First-principles data

We ran hybrid DFT (HSE06) on a Pb_{Sn} center (site 1 of 2) in tetragonal InSn3Te4 [P4/mmm] (1 in 12) and found that its substitution energy is -0.34 eV. We ran hybrid DFT (HSE06) on the (100) surface of BeCd3S4 [I-42m] (14.0 Å film) and found that its EA is 5.08 eV. When a Hf_{Sc} center in monoclinic BiO6ScSr2 [P2_1/c] (1 in 4) is calculated with r²SCAN+D3(BJ), the calculated energy gap between occupied and unoccupied states is 0.000 eV. When the rhombohedral BeK4P2(11-20) surface [R-3m] (5.5 Å film) is calculated with r²SCAN+D3(BJ)-ATM, the EA is 1.05 eV. We ran hybrid DFT (HSE06) on a Mo_{Ge} center in half-Heusler GePtTi (1 in 8) and found that its calculated largest energy gap near the Fermi level is 1.032 eV, its calculated energy gap between occupied and unoccupied states is 1.032 eV, its cell spin magnetic moment is 2 Bohr magnetons and its maximum local spin moment is 1.361 Bohr magnetons. We ran DFT (PBEsol) on monoclinic CuGa2In2O8Zn [Pm] and found that its reflectance (589 nm) is 14.94 %, its optical constant n at 589 nm is 2.230, its optical constant k at λ = 589 nm is 0.230, its optical constant n at 193 nm is 2.118 and its optical constant k at λ = 193 nm is 0.641. When a neutral Pd_{Cd} center in orthorhombic CaCdPd [Pnma] (24-atom cell) is calculated with OFR2, the mean density of states in a window of roughly ±0.4 eV centred on EF is 0.402 states/eV per atom. We ran DFT (PBEsol) on the trigonal Co2CuNi2(10-10) surface [P-3m1] (4.3 Å film) and found that its magnetic moment per atom is 0.97 μB/atom. We ran DFT (PBEsol) on Ta2Ni2GeSi [Pmc21] and found that its θD^el is 391.9 K. We ran DFT (r2SCAN) on the tetragonal OPoSr2(100) surface [P4/nmm] (9.6 Å film) and found that its EA is 2.01 eV. When tetragonal Al6MoZr [P4/mmm] is calculated with vdW-DF-cx, the mean density of states in a window of roughly ±0.4 eV centred on EF is 0.395 states/eV per atom. We ran PET-OMAD-S (machine-learned potential) on HfTiSi4 [F222] and found that its formation energy per atom is -0.61 eV atom⁻¹.